Q: What does PBEsol on HSE06 geometries give for the carbon interstitial (C_{i}) in monoclinic zirconia (charge -1, spin 1/2, about C1 symmetry, nucleus: Zr with 7 O at 2.13 to 2.33 Å and 1 C at 2.19 Å, 2.19 Å from the atom with the most spin) (remark: this charge is never the stable one)?
A: The ⁹¹Zr nuclear quadrupole coupling constant (NQCC) is -21.1 MHz and the Voronoi spin population of the atom is 0.034 electrons.